formula; space group; theory; volume [Å³/atom]
NbMo2O6; #102; r2SCAN+U; 11.8